Relaxed structures from a DFT study of Co on Si's site near the interface of pseudomorphic Si0.75Ge0.25 on Si(001)

They can include metastable forms and reference structures, such as a clean host or a free molecule. Learned potentials proposed many of the starting structures, and made any amorphous part.

A periodic cell (CoGe30Si209, charge +1), relaxed in HSE06:
240
Lattice="12.174 0 0 0 12.174 0 0 0 32.9198" pbc="T T T"
Si 7.915 0.599 0.685
Si 11.563 1.855 0.691
Si 3.037 3.031 0.71
Si 6.679 4.288 0.688
Ge 10.343 5.474 0.715
Si 1.829 6.683 0.708
Si 5.469 7.927 0.705
Ge 9.12 9.135 0.712
Ge 0.63 10.306 0.689
Si 4.27 11.565 0.715
Ge 0.013 0.025 2.087
Si 3.658 1.215 2.081
Ge 7.31 2.444 2.083
Si 10.968 3.631 2.107
Si 2.405 4.849 2.06
Si 6.107 6.11 2.053
Si 9.753 7.311 2.121
Si 1.231 8.477 2.109
Si 4.857 9.739 2.088
Si 8.47 10.98 2.088
Ge 4.248 5.497 3.437
Si 7.912 6.71 3.437
Si 1.863 0.611 3.47
Si 5.469 1.795 3.462
Si 9.164 3.026 3.481
Si 0.601 4.276 3.461
Si 11.582 7.895 3.48
Si 3.04 9.136 3.467
Si 6.67 10.353 3.464
Ge 10.305 11.569 3.499
Si 6.088 0.003 4.842
Si 3.61 7.319 4.841
Si 7.298 8.515 4.792
Si 10.975 9.71 4.833
Si 2.468 10.975 4.826
Si 9.718 1.242 4.903
Ge 1.206 2.435 4.874
Ge 4.868 3.625 4.878
Ge 8.534 4.879 4.856
Si 0.004 6.077 4.859
Si 7.885 0.637 6.232
Si 1.822 6.682 6.226
Ge 5.481 7.881 6.205
Ge 9.139 9.075 6.21
Ge 0.621 10.374 6.23
Si 4.261 11.618 6.203
Si 11.531 1.827 6.282
Si 3.028 3.049 6.288
Si 6.708 4.25 6.265
Si 10.384 5.463 6.258
Si 3.656 1.226 7.624
Si 7.305 2.439 7.625
Si 2.428 4.878 7.626
Si 6.08 6.049 7.627
Si 9.727 7.242 7.631
Si 1.207 8.498 7.584
Ge 4.883 9.786 7.599
Ge 8.539 10.968 7.625
Si 0.001 0.035 7.657
Si 10.953 3.653 7.652
Si 1.841 0.638 9.004
Si 5.479 1.853 8.98
Si 9.118 3.031 9.011
Si 0.616 4.268 9.008
Si 4.261 5.442 8.99
Si 7.901 6.643 8.982
Ge 11.564 7.913 9.017
Ge 3.003 9.15 8.998
Si 6.704 10.347 9.015
Si 10.377 11.575 9.033
Ge 6.121 0.03 10.381
Si 9.735 1.215 10.374
Si 1.258 2.467 10.375
Si 4.869 3.644 10.382
Si 8.479 4.85 10.37
Si 0.035 6.066 10.402
Ge 3.654 7.269 10.403
Ge 7.311 8.486 10.394
Si 10.948 9.759 10.419
Si 2.371 10.987 10.38
Ge 10.32 5.511 11.745
Si 7.956 0.631 11.792
Ge 11.6 1.795 11.752
Si 3.068 3.062 11.78
Si 6.667 4.258 11.775
Si 1.831 6.671 11.817
Si 5.47 7.862 11.82
Si 9.129 9.162 11.789
Si 0.602 10.339 11.775
Ge 4.221 11.581 11.759
Si 7.341 2.464 13.129
Si 9.669 7.332 13.142
Si 1.224 8.517 13.128
Si 3.612 1.239 13.153
Ge 10.986 3.667 13.176
Si 2.534 4.886 13.207
Si 6.016 6.039 13.217
Ge 4.874 9.718 13.187
Si 8.527 10.976 13.159
Si 0.012 12.129 13.168
Si 1.836 0.55 14.519
Ge 5.475 1.869 14.512
Si 9.113 3.086 14.546
Si 0.69 4.259 14.547
Co 4.268 5.475 14.527
Si 7.87 6.706 14.55
Ge 11.534 7.936 14.518
Si 3.023 9.065 14.541
Si 10.353 11.556 14.522
Si 6.723 10.381 14.551
Si 6.078 0.005 15.93
Ge 9.719 1.224 15.912
Ge 1.234 2.395 15.924
Si 4.84 3.774 15.872
Si 8.513 4.897 15.91
Ge 0.015 6.068 15.934
Si 3.691 7.205 15.854
Si 7.307 8.544 15.907
Si 10.941 9.771 15.926
Si 2.438 10.913 15.906
Si 7.877 0.603 17.305
Si 11.554 1.824 17.32
Si 3.071 3.072 17.285
Si 6.688 4.302 17.264
Si 10.323 5.466 17.303
Si 1.876 6.678 17.291
Si 5.488 7.9 17.251
Si 9.128 9.135 17.282
Si 0.607 10.35 17.274
Si 4.25 11.555 17.266
Si 3.67 1.219 18.631
Si 7.282 2.449 18.632
Si 6.088 6.102 18.648
Si 9.738 7.309 18.644
Si 1.236 8.527 18.63
Si 4.858 9.729 18.626
Si 10.947 3.653 18.662
Si 2.445 4.867 18.668
Si 8.512 10.952 18.651
Si 0.001 12.168 18.652
Si 1.831 0.621 19.994
Si 5.477 1.83 20.007
Si 9.113 3.048 20.004
Si 0.605 4.264 20.014
Si 4.27 5.483 20.017
Si 7.916 6.703 20.011
Si 11.576 7.907 19.991
Si 3.046 9.133 20.003
Si 6.688 10.334 19.999
Si 10.344 11.56 20.006
Si 9.73 1.216 21.36
Si 1.216 2.436 21.366
Si 4.87 3.653 21.373
Si 8.517 4.872 21.368
Si 0.001 6.092 21.369
Si 3.653 7.309 21.37
Si 7.301 8.522 21.372
Si 10.961 9.734 21.358
Si 2.441 10.966 21.358
Si 6.085 12.168 21.358
Si 7.91 0.601 22.723
Si 11.559 1.828 22.72
Si 3.041 3.047 22.728
Si 6.696 4.26 22.731
Si 10.347 5.479 22.726
Si 1.826 6.7 22.729
Si 5.477 7.914 22.732
Si 9.134 9.128 22.724
Si 0.611 10.353 22.718
Si 4.261 11.569 22.724
Si 12.17 0.002 24.082
Si 3.65 1.22 24.086
Si 7.304 2.429 24.085
Si 10.955 3.653 24.085
Si 2.432 4.873 24.088
Si 6.086 6.086 24.09
Si 9.738 7.304 24.087
Si 1.217 8.529 24.085
Si 4.87 9.743 24.087
Si 8.524 10.954 24.086
Si 1.823 0.612 25.444
Si 5.477 1.825 25.446
Si 9.13 3.04 25.445
Si 0.607 4.263 25.447
Si 4.259 5.478 25.447
Si 7.914 6.694 25.448
Si 11.565 7.916 25.445
Si 3.043 9.135 25.445
Si 6.696 10.347 25.446
Si 10.348 11.567 25.448
Si 6.085 -0.001 26.807
Si 9.739 1.218 26.811
Si 1.216 2.438 26.808
Si 4.869 3.651 26.805
Si 8.518 4.864 26.807
Si 12.172 6.089 26.808
Si 3.65 7.307 26.803
Si 7.306 8.521 26.806
Si 10.956 9.741 26.808
Si 2.433 10.961 26.805
Si 7.909 0.609 28.167
Si 11.567 1.83 28.171
Si 3.045 3.045 28.167
Si 6.691 4.257 28.168
Si 10.344 5.474 28.166
Si 1.826 6.699 28.165
Si 5.478 7.91 28.161
Si 9.13 9.133 28.168
Si 0.61 10.35 28.166
Si 4.258 11.567 28.168
Si 0.005 0.002 29.526
Si 3.652 1.221 29.531
Si 7.298 2.431 29.532
Si 10.956 3.654 29.536
Si 2.436 4.873 29.525
Si 6.078 6.084 29.525
Si 9.732 7.3 29.523
Si 1.22 8.525 29.527
Si 4.871 9.735 29.52
Si 8.52 10.96 29.53
Si 1.828 0.609 30.892
Si 5.474 1.827 30.9
Si 9.124 3.039 30.89
Si 0.616 4.265 30.889
Si 4.255 5.48 30.896
Si 7.901 6.696 30.881
Si 11.563 7.907 30.874
Si 3.054 9.125 30.887
Si 6.69 10.35 30.886
Si 10.351 11.574 30.883
Si 8.494 4.867 32.236
Si 0.019 6.097 32.244
Si 7.273 8.515 32.239
Si 10.953 9.735 32.217
Si 2.475 10.96 32.238
Si 9.742 1.218 32.257
Si 1.22 2.438 32.253
Si 4.855 3.654 32.262
Si 3.649 7.304 32.265
Si 6.085 12.171 32.257

A periodic cell (CoGe60Si419, charge +1), relaxed in HSE06:
480
Lattice="12.174 12.174 0 -12.174 12.174 0 0 0 32.9198" pbc="T T T"
Si -0.611 1.854 0.691
Ge -1.831 5.473 0.714
Si 1.829 6.683 0.707
Si -6.705 7.926 0.706
Si 5.469 7.927 0.704
Ge -3.054 9.135 0.713
Ge 9.121 9.136 0.713
Ge 0.63 10.308 0.689
Si -7.904 11.564 0.715
Si 4.269 11.566 0.715
Si -4.259 12.773 0.685
Si 7.915 12.774 0.686
Si -0.61 14.029 0.691
Si -9.137 15.205 0.709
Si 3.037 15.205 0.71
Si -5.495 16.462 0.687
Si 6.679 16.462 0.688
Ge -1.83 17.649 0.714
Si 1.83 18.857 0.708
Ge 0.63 22.481 0.69
Ge 0.013 0.025 2.087
Si -1.206 3.631 2.107
Si 2.405 4.849 2.058
Si -6.067 6.11 2.054
Si 6.107 6.111 2.052
Si -2.422 7.309 2.12
Si 1.231 8.478 2.107
Si -7.317 9.738 2.088
Si 4.856 9.739 2.086
Si -3.704 10.979 2.087
Si 8.47 10.98 2.087
Ge 0.013 12.2 2.087
Si -8.515 13.389 2.079
Si 3.659 13.39 2.081
Ge -4.864 14.618 2.081
Ge 7.31 14.618 2.083
Si -1.205 15.807 2.105
Si 2.405 17.023 2.06
Si -2.421 19.485 2.121
Si 1.231 20.652 2.109
Ge 4.248 5.497 3.436
Si -4.262 6.71 3.438
Ge 4.248 17.671 3.438
Si -4.263 18.885 3.435
Si -3.01 3.027 3.482
Si 0.602 4.275 3.46
Si -0.592 7.893 3.477
Si -9.134 9.136 3.468
Si 3.04 9.137 3.465
Si -5.503 10.352 3.464
Si 6.669 10.354 3.461
Ge -1.869 11.569 3.498
Ge 10.305 11.569 3.5
Si -10.309 12.784 3.467
Si 1.864 12.786 3.47
Si -6.705 13.969 3.46
Si 5.469 13.971 3.463
Si -3.01 15.203 3.477
Si 0.602 16.45 3.462
Si -0.592 20.069 3.481
Si 3.61 7.32 4.839
Si -4.877 8.515 4.792
Si 7.295 8.517 4.788
Si -1.2 9.708 4.829
Si -9.707 10.975 4.825
Si 2.468 10.975 4.825
Si -6.086 12.177 4.84
Si 6.089 12.177 4.841
Si 3.61 19.493 4.843
Si -1.199 21.885 4.833
Ge 1.208 2.434 4.871
Ge -3.64 4.879 4.857
Si 0.005 6.077 4.857
Si -2.455 13.419 4.897
Si 9.719 13.416 4.903
Ge 1.207 14.611 4.875
Ge -7.306 15.799 4.876
Ge 4.869 15.8 4.88
Ge -3.641 17.053 4.853
Si 0.004 18.251 4.861
Si 1.823 6.682 6.224
Ge -6.693 7.882 6.208
Ge 5.48 7.883 6.204
Ge -3.034 9.076 6.208
Ge 0.62 10.371 6.224
Si -7.913 11.617 6.202
Si 4.262 11.62 6.202
Si -4.288 12.815 6.224
Si 7.884 12.812 6.232
Si 1.822 18.856 6.228
Ge -3.04 21.251 6.206
Ge 0.622 22.547 6.23
Si -0.639 1.826 6.278
Si 3.029 3.049 6.287
Si -1.787 5.464 6.257
Si -0.645 14.002 6.279
Si 3.029 15.224 6.29
Si -5.467 16.425 6.263
Si 6.708 16.426 6.268
Si -1.792 17.637 6.257
Si -1.214 3.651 7.646
Si 2.429 4.878 7.623
Si -2.446 7.243 7.629
Si 1.208 8.497 7.582
Ge -7.293 9.787 7.601
Ge 4.884 9.787 7.598
Ge -3.634 10.976 7.615
Ge 8.539 10.969 7.624
Si -0.001 12.204 7.647
Si -8.52 13.399 7.622
Si 3.657 13.4 7.623
Si -4.871 14.614 7.622
Si 7.305 14.614 7.625
Si -1.222 15.827 7.65
Si 2.428 17.052 7.629
Si -6.096 18.224 7.624
Si 6.081 18.224 7.63
Si -2.454 19.419 7.624
Si 1.207 20.672 7.585
Si 0.001 0.034 7.655
Si 0.619 4.269 9.007
Si 4.261 5.443 8.988
Si -4.268 6.647 8.98
Ge -0.608 7.915 9.016
Ge 3.004 9.15 8.997
Si 6.704 10.349 9.016
Si -5.463 10.354 9.003
Si -1.797 11.576 9.027
Si 10.377 11.575 9.034
Si -10.334 12.812 9.004
Si 1.834 12.806 8.992
Si -6.697 14.026 8.979
Si 5.478 14.031 8.984
Si -3.059 15.203 9.009
Si 9.128 15.205 9.002
Si 0.612 16.44 9.007
Si 4.262 17.617 8.994
Si -4.276 18.817 8.979
Ge -0.621 20.088 9.008
Ge 3.004 21.317 9.004
Si 1.257 2.468 10.375
Si -3.686 4.843 10.358
Si 0.039 6.068 10.401
Ge 3.658 7.27 10.402
Ge -4.86 8.503 10.381
Ge 7.312 8.486 10.394
Si -1.222 9.764 10.417
Si -9.804 10.986 10.378
Si 2.375 10.988 10.377
Ge -6.058 12.201 10.379
Ge 6.122 12.205 10.382
Si -2.442 13.386 10.372
Si 9.734 13.389 10.373
Si 1.256 14.628 10.362
Si -7.309 15.818 10.38
Si 4.869 15.819 10.388
Si -3.699 17.023 10.368
Si 0.024 18.248 10.389
Ge 3.656 19.441 10.414
Si -1.226 21.933 10.417
Ge -1.851 5.514 11.741
Ge -0.581 13.968 11.748
Ge -1.859 17.679 11.741
Ge -0.577 1.797 11.753
Si 3.066 3.065 11.782
Si 1.835 6.678 11.816
Si -6.677 7.872 11.8
Si 5.471 7.861 11.821
Si -3.039 9.164 11.783
Si 9.13 9.159 11.789
Si 0.607 10.344 11.771
Ge -7.955 11.574 11.762
Ge 4.221 11.585 11.762
Si -4.223 12.801 11.788
Si 7.957 12.806 11.795
Si 3.047 15.229 11.763
Si -5.511 16.426 11.771
Si 6.691 16.433 11.758
Si 1.805 18.842 11.799
Si 0.602 22.512 11.775
Si -2.481 7.343 13.145
Si 1.236 8.526 13.127
Si -4.848 14.63 13.128
Si 7.337 14.636 13.13
Si -2.502 19.502 13.141
Si 1.226 20.691 13.128
Ge -1.192 3.67 13.175
Si 2.533 4.893 13.209
Si 6.017 6.032 13.216
Ge -7.303 9.71 13.188
Ge 4.882 9.72 13.186
Si -3.647 10.975 13.157
Si 8.53 10.974 13.159
Si 0.013 12.132 13.167
Si -8.57 13.412 13.15
Si 3.617 13.417 13.153
Ge -1.216 15.83 13.18
Si 2.449 17.036 13.154
Si 6.095 18.237 13.163
Si 0.009 24.304 13.168
Si -3.065 3.086 14.547
Si 0.684 4.27 14.547
Co 4.27 5.476 14.528
Si -4.274 6.714 14.531
Ge -0.623 7.949 14.514
Si 3.032 9.07 14.539
Si -5.453 10.378 14.55
Si -1.821 11.556 14.52
Si 10.352 11.556 14.523
Si -10.349 12.742 14.522
Si 1.839 12.727 14.518
Ge -6.71 14.037 14.51
Ge 5.487 14.009 14.53
Si -3.081 15.248 14.541
Si 0.653 16.42 14.527
Si 4.264 17.652 14.531
Ge -0.637 20.109 14.519
Si 6.734 10.362 14.555
Si -4.299 18.868 14.55
Si 3.008 21.274 14.557
Ge 1.226 2.41 15.923
Si -3.664 4.899 15.91
Ge 0.012 6.077 15.935
Si 3.688 7.206 15.853
Si -4.868 8.539 15.906
Si 7.314 8.528 15.908
Si -1.231 9.774 15.927
Si -9.747 10.938 15.904
Si 2.441 10.916 15.907
Si -6.1 12.176 15.931
Si 6.087 12.154 15.926
Ge -2.456 13.395 15.912
Ge 9.717 13.398 15.913
Ge 1.237 14.575 15.922
Si -7.334 15.945 15.87
Si 4.874 15.857 15.925
Si -3.66 17.061 15.911
Ge 0.021 18.237 15.933
Si 3.656 19.467 15.909
Si -1.232 21.943 15.927
Si -0.623 1.828 17.322
Si 3.069 3.078 17.285
Si -1.855 5.468 17.301
Si 1.875 6.68 17.291
Si -6.694 7.923 17.265
Si 5.489 7.893 17.25
Si -3.049 9.136 17.279
Si 9.13 9.13 17.285
Si 0.609 10.353 17.274
Si 4.255 11.549 17.27
Si -7.928 11.559 17.27
Si -4.298 12.776 17.304
Si 7.878 12.771 17.309
Si -0.615 13.998 17.316
Si 3.08 15.223 17.302
Si -5.487 16.474 17.264
Si 6.697 16.452 17.281
Si -1.847 17.638 17.3
Si 1.865 18.873 17.311
Si 0.604 22.529 17.279
Si -6.087 6.101 18.641
Si -2.437 7.311 18.644
Si 1.237 8.529 18.631
Si -7.308 9.74 18.638
Si 4.859 9.724 18.627
Si -8.505 13.397 18.631
Si 3.663 13.382 18.643
Si -4.893 14.62 18.633
Si 7.297 14.618 18.645
Si -2.435 19.478 18.645
Si 1.222 20.704 18.644
Si -1.228 3.656 18.664
Si 2.444 4.87 18.669
Si 6.088 6.098 18.65
Si 8.514 10.948 18.653
Si -3.663 10.951 18.652
Si 0.002 12.169 18.654
Si 12.172 12.171 18.655
Si -1.226 15.824 18.662
Si 2.445 17.04 18.662
Si 0.604 4.265 20.015
Si 4.269 5.483 20.019
Si -4.263 6.703 20.007
Si -0.598 7.907 19.991
Si -9.13 9.139 20.006
Si 3.047 9.131 20.006
Si -5.487 10.345 20.009
Si 6.688 10.332 20
Si -1.83 11.56 20.005
Si 10.344 11.56 20.011
Si -10.344 12.797 19.996
Si 1.831 12.784 20.005
Si -6.698 14.005 20.01
Si 5.48 13.998 20.01
Si -3.06 15.221 20.004
Si 9.12 15.215 20.015
Si 0.608 16.438 20.011
Si 4.27 17.657 20.013
Si -4.258 18.876 20.011
Si -0.605 20.087 20.003
Si 1.217 2.438 21.368
Si -3.657 4.874 21.367
Si 0.001 6.093 21.369
Si 3.652 7.308 21.373
Si -4.873 8.523 21.371
Si 7.301 8.521 21.373
Si -1.213 9.734 21.359
Si -9.733 10.968 21.361
Si 2.438 10.96 21.366
Si -6.086 12.175 21.367
Si 6.086 12.166 21.362
Si -2.444 13.389 21.361
Si 9.735 13.388 21.37
Si 1.217 14.609 21.366
Si -7.304 15.828 21.375
Si 4.871 15.826 21.369
Si -3.657 17.045 21.369
Si 0.001 18.264 21.368
Si 3.652 19.484 21.368
Si -1.218 21.91 21.367
Si -0.611 1.826 22.726
Si 3.041 3.048 22.73
Si -1.828 5.48 22.725
Si 1.825 6.7 22.731
Si -6.698 7.915 22.731
Si 5.477 7.913 22.734
Si -3.041 9.128 22.724
Si 9.13 9.13 22.73
Si 0.609 10.349 22.723
Si -7.913 11.571 22.728
Si 4.262 11.566 22.728
Si -4.262 12.78 22.728
Si 7.911 12.774 22.727
Si -0.614 14.002 22.721
Si 3.042 15.221 22.727
Si -5.477 16.434 22.733
Si 6.695 16.434 22.73
Si -1.826 17.653 22.726
Si 1.827 18.874 22.728
Si 0.61 22.528 22.721
Si -0.001 0.002 24.087
Si -1.218 3.653 24.086
Si 2.432 4.873 24.09
Si -6.089 6.087 24.089
Si 6.086 6.087 24.092
Si -2.436 7.304 24.088
Si 1.216 8.526 24.089
Si -7.304 9.743 24.087
Si 4.869 9.741 24.09
Si -3.649 10.954 24.087
Si 8.522 10.955 24.092
Si -0.004 12.176 24.083
Si -8.523 13.395 24.089
Si 3.651 13.394 24.085
Si -4.868 14.606 24.089
Si 7.303 14.604 24.085
Si -1.219 15.826 24.086
Si 2.433 17.046 24.087
Si -2.436 19.477 24.088
Si 1.218 20.702 24.085
Si 0.606 4.264 25.449
Si 4.259 5.479 25.449
Si -4.261 6.694 25.448
Si -0.611 7.914 25.449
Si -9.131 9.135 25.446
Si 3.042 9.134 25.448
Si -5.478 10.347 25.447
Si -1.826 11.567 25.449
Si -10.35 12.786 25.448
Si 1.823 12.786 25.444
Si -6.696 14 25.448
Si 5.477 13.999 25.446
Si -3.043 15.216 25.448
Si 9.129 15.214 25.446
Si 0.607 16.437 25.447
Si 4.259 17.652 25.447
Si -4.26 18.868 25.45
Si -0.609 20.09 25.446
Si 6.695 10.347 25.451
Si 10.348 11.567 25.451
Si 1.217 2.438 26.809
Si -3.656 4.865 26.807
Si -0.003 6.088 26.81
Si 3.65 7.306 26.805
Si -4.868 8.52 26.806
Si 7.306 8.52 26.808
Si -1.218 9.74 26.809
Si -9.739 10.961 26.806
Si 2.433 10.961 26.806
Si -6.088 12.173 26.807
Si 6.084 12.174 26.808
Si -2.434 13.392 26.812
Si 9.739 13.393 26.812
Si 1.217 14.612 26.807
Si -7.305 15.825 26.807
Si 4.868 15.825 26.805
Si -3.655 17.04 26.809
Si -0.002 18.263 26.808
Si 3.651 19.481 26.803
Si -1.217 21.914 26.809
Si -0.608 1.83 28.172
Si 3.045 3.045 28.169
Si -1.831 5.474 28.168
Si 1.826 6.699 28.167
Si -6.696 7.91 28.162
Si 5.478 7.91 28.163
Si -3.045 9.133 28.169
Si 9.13 9.133 28.17
Si 0.61 10.35 28.166
Si -7.915 11.567 28.169
Si 4.257 11.568 28.169
Si -4.265 12.783 28.168
Si 7.909 12.783 28.168
Si -0.607 14.004 28.171
Si 3.045 15.22 28.167
Si -5.482 16.432 28.17
Si 6.691 16.431 28.169
Si -1.829 17.649 28.168
Si 1.827 18.873 28.166
Si 0.611 22.524 28.166
Si -1.219 3.654 29.537
Si 2.436 4.873 29.526
Si 6.078 6.084 29.526
Si -2.442 7.301 29.523
Si 1.221 8.526 29.527
Si -7.302 9.735 29.52
Si 4.872 9.736 29.52
Si -3.654 10.96 29.53
Si 8.52 10.96 29.53
Si -12.169 12.176 29.527
Si 0.005 12.176 29.527
Si -8.522 13.395 29.532
Si 3.652 13.396 29.532
Si -4.876 14.605 29.532
Si 7.298 14.606 29.532
Si -1.217 15.828 29.536
Si 2.437 17.048 29.525
Si 6.078 18.258 29.525
Si -2.441 19.475 29.524
Si 1.221 20.699 29.527
Si 0.616 4.265 30.89
Si 4.255 5.48 30.897
Si -4.273 6.696 30.881
Si -0.611 7.907 30.875
Si -9.12 9.125 30.887
Si 3.054 9.126 30.887
Si -5.484 10.349 30.886
Si 6.69 10.35 30.886
Si -1.823 11.574 30.883
Si 10.351 11.574 30.884
Si -10.346 12.783 30.892
Si 1.828 12.784 30.892
Si -6.7 14.001 30.9
Si 5.473 14.002 30.901
Si -3.05 15.214 30.89
Si 9.123 15.213 30.891
Si 0.617 16.439 30.889
Si 4.255 17.654 30.897
Si -4.272 18.871 30.881
Si -0.61 20.082 30.875
Si -3.681 4.866 32.235
Si 0.019 6.097 32.243
Si -4.901 8.515 32.239
Si 7.274 8.516 32.239
Si -1.221 9.735 32.217
Si -9.699 10.96 32.238
Si 2.475 10.961 32.238
Si -3.68 17.041 32.235
Si 0.02 18.272 32.243
Si -1.221 21.909 32.217
Si 1.22 2.437 32.252
Si 3.649 7.304 32.265
Si -6.088 12.17 32.257
Si 6.085 12.172 32.257
Si -2.431 13.393 32.257
Si 9.742 13.392 32.257
Si 1.22 14.612 32.253
Si -7.318 15.828 32.262
Si 4.856 15.828 32.263
Si 3.649 19.478 32.265
